DFT results

At the SevenNet-0 (machine-learned potential) level, Cr3Sn (space group Pm-3n) shows an energy of formation of 0.1 eV per atom.

According to r²SCAN, UCoGa (space group P-62m) (+2.4% biaxial strain in the (0001) plane) (remark: doubtful) has a volume of 17 Å³ per atom.

At the LDA level, SrBaHfVO<sub>6</sub> (space group F-43m, cubic) (remark: doubtful: it includes the strain energy of another functional's geometry) shows an energy of formation of -3.6 eV per atom.

According to MVS, KLiIrCl<sub>6</sub> (space group P312, trigonal) has a net moment of 0.1 μB per atom.

At the BEEF-vdW level, Nb<sub>4</sub>ZnC<sub>2</sub>As (space group P-6m2, hexagonal) shows a calculated band gap of 0.0 eV.

At the r2SCAN+D3(BJ) level, C<sub>5</sub>H<sub>4</sub>N<sub>2</sub>S<sub>2</sub> (space group P2<sub>1</sub>/m, monoclinic) shows a mean distance from the S site to its first shell of neighbours of 1.683 Å.

At the WC level, CuScSeTe (space group R3m, rhombohedral) (remark: doubtful: the gap is so narrow that the bands may be crossed or inverted) shows a calculated smallest direct gap of 0.940 eV.

According to r²SCAN, MgCu<sub>2</sub>GeSe<sub>4</sub> (space group I-42m, tetragonal) has an energy of formation of -0.6 eV per atom.

At the vdW-DF-C09 level, BaLi<sub>2</sub>Ga (space group R-3m, rhombohedral) (lattice fixed to that of BaCu<sub>2</sub>Ga) shows a density of states within about 0.2 eV of the Fermi level of 0.623 states/eV per atom and a mean Fermi velocity of 4.297 10⁵ m/s.

At the PET-MAD-S 1.6 (machine-learned potential) level, CdHg<sub>3</sub>ZnSe<sub>5</sub> (space group Imm2, orthorhombic) shows a lowest optical phonon at the zone centre (negative if imaginary) of 19.10 cm⁻¹.

According to LDA, CoIr<sub>3</sub> (space group I4/mmm, tetragonal) has a density of states within about 0.2 eV of the Fermi level of 1.209 states/eV per atom, a mean Fermi velocity of 4.159 10⁵ m/s and a largest spin moment on one atom of 0.000 μB.

At the TASK level, iron telluride (FeTe) (space group Fm-3m, cubic) (lattice fixed to that of GaTe) shows a net moment of 2.0 μB per atom.